{"formula": "Sr₂CN₂Cl₂(010) slab", "sg": "C2/m", "case": "10.6 Å thick", "xc": "revPBE+D3(BJ)", "ionization energy [eV]": 4.6}